Calculated properties

Within r²SCAN+rVV10, ZrAs2Se5 (space group P-6m2) is found to have an E$_{f}$ of -0.57 eV per atom.
Within HSEsol, TlAgHg$_{2}$Si$_{2}$O$_{2}$F$_{12}$ (space group P1) is found to have an E$_{f}$ of -2.25 eV per atom.
Within r²SCAN, In5Ge3 (space group P-4m2) is found to have an E$_{f}$ of 0.03 eV per atom.
Within r²SCAN+rVV10, CoAlCrBSe$_{6}$ (space group P3) is found to have an E$_{f}$ of -0.56 eV per atom.
Within r²SCAN, Cr$_{3}$Pt$_{4}$Ga (space group Cmmm) is found to have an E$_{f}$ of -0.53 eV per atom.
VWNi$_{2}$ (space group Cmmm) was studied in r²SCAN, where its E$_{f}$ equals -0.04 eV per atom.
Within r²SCAN+U, ilmenite-type ZnGeO3 (space group R-3) is found to have an E$_{f}$ of -1.85 eV per atom.
CaPtO3 (space group Cmcm) was studied in r²SCAN+rVV10, where its E$_{f}$ equals -1.85 eV per atom.
Within r²SCAN+rVV10, BiSnCl$_{5}$ (space group P$\bar{1}$) is found to have an E$_{f}$ of -1.23 eV per atom.
Within r²SCAN, KCu$_{2}$Ni$_{2}$S$_{3}$ (space group P4mm) is found to have an E$_{f}$ of -0.52 eV per atom.
MgSc$_{2}$ZrO$_{6}$ (space group R3) was studied in r²SCAN, where its E$_{f}$ equals -3.60 eV per atom.
RuNb$_{2}$O$_{5}$ (space group P$\bar{1}$) was studied in r²SCAN, where its E$_{f}$ equals -2.46 eV per atom.
Within r²SCAN, Zn$_{2}$TiWN$_{4}$ (space group P6$_{3}$/mmc) is found to have an E$_{f}$ of -0.70 eV per atom.
InSnSiSb (space group P4/nmm) was studied in r²SCAN+rVV10, where its E$_{f}$ equals 0.23 eV per atom.
Cr$_{2}$(CN$_{2}$)$_{3}$ (space group R$\bar{3}$c) was studied in r²SCAN, where its E$_{f}$ equals -0.27 eV per atom.
SrLaMnFeO$_{6}$ (space group R3) was studied in r²SCAN+U, where its E$_{f}$ equals -2.72 eV per atom.
KCu2Cl4F (space group P-1) was studied in r²SCAN, where its E$_{f}$ equals -1.33 eV per atom.
Within r²SCAN, BaMo4Sb12 (space group Im-3) is found to have an E$_{f}$ of -0.04 eV per atom.
Within r²SCAN, Cr$_{5}$C$_{2}$Se (space group P$\bar{1}$) is found to have an E$_{f}$ of -0.02 eV per atom.
Mn$_{3}$P$_{2}$ (space group R32) was studied in r²SCAN, where its E$_{f}$ equals -0.43 eV per atom.
Within HSE06+D3, C$_{16}$H$_{2}$O$_{6}$N$_{16}$Se$_{18}$S$_{2}$ (space group P$\bar{1}$) is found to have an E$_{f}$ of 0.21 eV per atom.
Ir$_{2}$O$_{3}$F (space group P$\bar{1}$) was studied in r²SCAN, where its E$_{f}$ equals -0.99 eV per atom.
Co$_{4}$Ni$_{4}$Zn (space group I4/mmm) was studied in r²SCAN, where its E$_{f}$ equals 0.00 eV per atom.
Hf3GeC2 (space group P63/mmc) was studied in revTPSS, where its E$_{f}$ equals -1.01 eV per atom.
Ca$_{3}$RhBi$_{3}$ (space group R$\bar{3}$m) was studied in r²SCAN, where its E$_{f}$ equals -0.77 eV per atom.
Within r²SCAN, FeCrS3 (space group R3c) is found to have an E$_{f}$ of -0.73 eV per atom.
BiTi$_{2}$O$_{5}$ (space group C2/m) was studied in r²SCAN+U+rVV10, where its E$_{f}$ equals -2.73 eV per atom.
Ru3S5F2 (space group P21) was studied in r²SCAN+rVV10, where its E$_{f}$ equals -1.01 eV per atom.
Within r²SCAN, NaCa$_{6}$Mn$_{7}$Te$_{14}$ (space group P2/c) is found to have an E$_{f}$ of -1.10 eV per atom.
Within r²SCAN, Sr$_{3}$BiO$_{5}$ (space group P2$_{1}$/c) is found to have an E$_{f}$ of -2.44 eV per atom.
Within r²SCAN, BaIn$_{2}$RuO$_{6}$ (space group P$\bar{1}$) is found to have an E$_{f}$ of -1.87 eV per atom.
Within r²SCAN+rVV10, BiGa3O6 (space group C2/c) is found to have an E$_{f}$ of -1.92 eV per atom.